{"formula": "P-3m1 TiSe2(0001) on I41md NbP(101)", "xc": "r²SCAN+rVV10", "W_sep [J/m2]": 0.93, "closest atomic contact across the interface [angstrom]": 2.59, "ΔΦ (TiSe2 relative to NbP) [eV]": 1.06}
{"formula": "Fm-3m CdF2(110) on Cmc21 SrBi2Ta2O9(100)", "xc": "r²SCAN+rVV10 with HSE06 band edges", "ΔEv (CdF2 relative to SrBi2Ta2O9) [eV]": -2.21, "ΔEc (CdF2 relative to SrBi2Ta2O9) [eV]": -0.73}
{"formula": "BiBrTe on arsenene", "xc": "r²SCAN+rVV10", "binding energy between the layers [meV Å⁻²]": 11.89, "interlayer distance [angstrom]": 3.665, "interface dipole Δ [eV]": -0.021}
{"formula": "CaGeN2(110) on PbTe(111)", "xc": "r²SCAN+rVV10", "W_sep [J/m2]": 0.69, "closest atomic contact across the interface [angstrom]": 2.25, "interface dipole Δ [eV]": -0.42}
{"formula": "MoSi2(110)/Si(111) interface with interstitial Cl", "case": "1.95×10¹⁴ per cm²", "xc": "r²SCAN", "remark": "another sort of site lies lower; a nearly equal site gives another shift; a lone dopant may differ; an idealized interface; this method failed its lab check", "electron barrier height [eV]": 0.40, "Schottky barrier height to p-type material, φBp [eV]": 0.38}
{"formula": "Fm-3m ThN(110) on Pn-3m Cu2O(110)", "xc": "r²SCAN+rVV10 with HSE06 band edges", "remark": "this method failed a lab check: a barrier's change between two metals on one substrate", "ΦBn [eV]": 0.67, "ΦBp [eV]": 1.28}
{"formula": "Rh2Sn–4H-SiC(000-1) interface", "xc": "r²SCAN with HSE06 band edges", "remark": "this method failed its lab check", "ΦBn [eV]": 1.04, "ΦBp [eV]": 2.10}
{"formula": "TiP2S6(110) deposited on InSe(0001) [P6_3/mmc]", "xc": "r²SCAN+rVV10 with HSE06 band edges", "ΔEv (TiP2S6 relative to InSe) [eV]": -1.30, "ΔEc (TiP2S6 relative to InSe) [eV]": -0.10}
{"formula": "ScGe2(010) on KNdS2(10-14)", "xc": "r²SCAN+rVV10", "closest atomic contact across the interface [angstrom]": 2.34, "interface dipole Δ [eV]": 1.74}
{"formula": "Sr(0001) on CaUO4(01-12)", "xc": "r²SCAN+rVV10", "remark": "this method failed a lab check: work of separation", "W_sep [J/m2]": 1.89}
{"formula": "NiSb2(101) on BaNbO3(100)", "xc": "r²SCAN+rVV10", "W_sep [J/m2]": 1.31, "closest atomic contact across the interface [angstrom]": 3.47, "ΔΦ (NiSb2 relative to BaNbO3) [eV]": 2.43}
{"formula": "V2C–InAlAs2(001) interface", "xc": "r²SCAN", "interfacial energy [J/m2]": 1.28}
{"formula": "TiW(100) [bcc (100)] on Sr2ZnN2(001)", "xc": "r²SCAN+rVV10", "closest atomic contact across the interface [angstrom]": 1.85, "interface dipole Δ [eV]": 3.24}
{"formula": "Cu(111) bonded to YAlO3(100)", "xc": "r²SCAN+rVV10", "interfacial distance [angstrom]": 2.03}
{"formula": "Ru(10-11) on CaCl2(010)", "xc": "r²SCAN+rVV10", "closest atomic contact across the interface [angstrom]": 2.46, "interface dipole Δ [eV]": -0.13}
{"formula": "Fm-3m LaSb(100) on Fm-3m CsH(100)", "xc": "r²SCAN+rVV10", "remark": "this method failed a lab check: work of separation", "W_sep [J/m2]": 0.54}
{"formula": "AgGaS2(101) on TeO2(110)", "xc": "r²SCAN+rVV10", "W_sep [J/m2]": 0.56, "closest atomic contact across the interface [angstrom]": 1.89, "interface dipole Δ [eV]": 0.91}
{"formula": "Se in place of Si at the interface of MoSi2(001) on Si(110)", "case": "1.59×10¹⁴ per cm²", "xc": "r²SCAN", "remark": "an idealized interface; this method failed its lab check", "electron barrier height [eV]": 0.39, "Schottky barrier height to p-type material, φBp [eV]": 0.39}
{"formula": "Fm-3m VN(100) on P4mm BaTiO3(100)", "xc": "r²SCAN+rVV10", "remark": "this method failed a lab check: work of separation", "W_sep [J/m2]": 2.69}
{"formula": "Fm-3m HfN(100) on Pm-3n V3Sb(100)", "xc": "r²SCAN+rVV10", "W_sep [J/m2]": 3.10, "closest atomic contact across the interface [angstrom]": 2.11, "ΔΦ (HfN relative to V3Sb) [eV]": -0.94}
{"formula": "crystalline HfTiC2 in contact with a-ZrO2", "xc": "r²SCAN", "remark": "a learned potential made the glass", "workfunction of the detached gate metal [eV]": 4.064, "work per unit area to separate the interface without relaxation [J/m2]": 2.332}
{"formula": "BP(111)A deposited on cubic GaN(111)B, lattice match 4", "xc": "r²SCAN+rVV10", "remark": "not checked against measurements", "ΔEv (BP relative to GaN) [eV]": 1.85, "ΔEc (BP relative to GaN) [eV]": 1.08}
{"formula": "1L SnSe2/W(111) interface", "xc": "r²SCAN+rVV10 with HSE06 band edges", "remark": "the sheet didn't stay whole; this method failed a lab check: a barrier's change between two contacts, against spectra", "ΦBn [eV]": 0.695, "ΦBp [eV]": 0.74}
{"formula": "amorphous Ta2O5 on monolayer MoS2", "xc": "dielectric-dependent PBE0", "remark": "a learned potential made the glass; this method failed its lab check", "calculated Eg (insulator) [eV]": 5.679}